Computed values

Na2ScInBr6 in R3 by r2SCAN+rVV10 → volume 31 Å³/atom
Cs7Au5H2 in Immm by r2SCAN meta-GGA → volume 38 Å³/atom